DFT results

BaB2S4 [Cc] / DFT-r2SCAN / me*: 1.30 m_e
Mn4SiO4(TeO3)Cl2 [P21/m] / r2SCAN+U+rVV10 / me*: 5.80 m_e
LaPuBr₅ [P2₁/m, #11] / r2SCAN+rVV10 / me*: 3.20 m_e
Ca2GaSbO6 [P21/c] / DFT-r2SCAN / me*: 0.47 m_e
PdSnF6 [P-31c] / DFT-r2SCAN / me*: 13.00 m_e
Ca3Ga4O9 [Cmm2] / DFT-r2SCAN / me*: 0.39 m_e
MgCoCm₂O₆ [P2₁/c, #14] / r2SCAN+U / me*: 11.00 m_e
MgAs₂O₄ [P4₂/mbc, #135] / DFT-r2SCAN / me*: 1.10 m_e
CsNa2BiCl6 [R3] / r2SCAN+rVV10 / me*: 1.20 m_e
HgAsO₃ [P3̄1m, #162] / DFT-r2SCAN / me*: 0.22 m_e
ZnBeS₂ [Pmc2₁, #26] / DFT-r2SCAN / me*: 0.43 m_e
CuHg2NiF8 [P-1] / r2SCAN+U / me*: 0.60 m_e